Computed values

formula & system & functional & remark & result \\
\hline
substitutional nitrogen (N_O) with additional hydrogen near the a-HfO$_2$/a-InGaZn$_4$O$_7$ heterointerface & in the amorphous InGaZn$_4$O$_7$, 0.5 Å away from interface 1 & r2SCAN & one site in one model; the defect moves or rebonds away from this site; the passivant doesn't stay bonded at the defect; includes a wider rearrangement of the stack; its depth differs with its charge; not checked against measurements & passivation reaction energy at the midgap Fermi level of amorphous InGaZn$_4$O$_7$, chemical potential set by H$_2$ molecules (negative if exothermic) -1.06 eV \\
substitutional nitrogen (N_O) with additional hydrogen near the a-HfO$_2$/a-In$_3$GaZn$_2$O$_8$ heterointerface & in the amorphous In$_3$GaZn$_2$O$_8$, 0.5 Å away from interface 1 & r2SCAN & one site in one model; includes a wider rearrangement of the stack; not checked against measurements & passivation reaction energy at the midgap Fermi level of amorphous In$_3$GaZn$_2$O$_8$, chemical potential set by H$_2$ molecules (negative if exothermic) -1.98 eV \\
B on Si's site with added H near the interface of nitrided SiO2 on 4H-SiC(11-20) & 1.9 Å on the 4H-SiC side of interface 1 & r2SCAN & one site in one model; not checked against measurements & reaction energy ΔE for passivation with H$_2$ molecules as the atom reservoir (ΔE < 0 if exothermic, E$_F$ at midgap in 4H-SiC) -0.75 eV \\
near-interface V_O–H complex for Hf$_{0.5}$Zr$_{0.5}$O$_2$/SiO$_2$ on Si(001) & 0.1 Angstrom into the amorphous Hf$_{0.5}$Zr$_{0.5}$O$_2$ layer from interface 2, the first SiO$_2$–Hf$_{0.5}$Zr$_{0.5}$O$_2$ interface & r2SCAN & one site in one model; the defect moves or rebonds away from this site; includes a wider rearrangement of the stack; a lower structure may be missing; not checked against measurements & energy change on passivation, with atoms exchanged with H$_2$ molecules and the Fermi level at the centre of the silicon band gap (negative if energy is released) 0.38 eV \\
N on O's site with added H near the interface of amorphous Al2O3 on amorphous InGaZnO4 & 0.2 Å into the amorphous InGaZnO4 from interface 1 & HSE06 & one site in one model; includes a wider rearrangement of the stack; its depth differs with its charge; the passivant doesn't stay bonded at the defect; an unsure charge correction; not checked against measurements & passivation reaction energy at the midgap Fermi level of amorphous InGaZnO$_4$, chemical potential set by H$_2$ molecules (negative if exothermic) -1.62 eV \\
S on N's site with added H near the interface of Si3N4 on the polar faces of GaN & 3.9 Å into the GaN from interface 1, the Ga face, (0001), of GaN against Si3N4 & HISS & one site in one model; not checked against measurements & passivation energy referenced to molecular H$_2$ (negative = exothermic, E$_F$ at mid-gap of GaN) 0.89 eV \\
W on Ga's site with added H near the interface of amorphous Al2O3 on β-Ga2O3(-201) & 7.0 Å into β-Ga$_2$O$_3$ from interface 1 & HISS & one site in one model; the passivant doesn't stay bonded at the defect; not checked against measurements & passivation reaction energy (negative if exothermic) exchanging atoms with H2 molecules (Fermi level at mid-gap of β-Ga2O3) -0.14 eV \\
V_O–H complex near the interface of Al$_2$O$_3$ with As-terminated GaAs(001) & 1.8 Å into amorphous Al$_2$O$_3$ from interface 1, the upper As-terminated GaAs(001) face against Al$_2$O$_3$ & HSE06 & one site in one model; not checked against measurements & passivation energy referenced to molecular H$_2$ (negative = exothermic, E$_F$ at mid-gap of GaAs) -0.12 eV \\
O vacancy decorated with 2 H atoms in the interfacial region of Al$_2$O$_3$ on cation-terminated In$_{0.5}$Ga$_{0.5}$As(001) & 0.1 Å into the In$_{0.5}$Ga$_{0.5}$As from interface 1, its upper cation-terminated (001) face against Al$_2$O$_3$ & HSE06 & one site in one model; not checked against measurements & passivation energy referenced to molecular H$_2$ (negative = exothermic, E$_F$ at mid-gap of In$_{0.5}$Ga$_{0.5}$As) 0.02 eV \\
N on O's site with added H near the interface of amorphous Al2O3 on amorphous InGaZn4O7 & 2.2 Å into the amorphous InGaZn4O7 from interface 1 & HSE06 & one site in one model; includes a wider rearrangement of the stack; the passivant doesn't stay bonded at the defect; its depth differs with its charge; not checked against measurements & passivation reaction energy at the midgap Fermi level of amorphous InGaZn$_4$O$_7$, chemical potential set by H$_2$ molecules (negative if exothermic) -1.45 eV \\
V_Si–H complex near the interface of HfSiO$_4$ on Si(001) & depth 3.1 Å in the Si, upper (001) face against HfSiO$_4$, interface 1 & HSE06 & one site in one model; includes a wider rearrangement of the stack; the defect moves or rebonds away from this site; not checked against measurements & energy change on passivation, with atoms exchanged with H$_2$ molecules and the Fermi level at the centre of the silicon band gap (negative if energy is released) 0.38 eV \\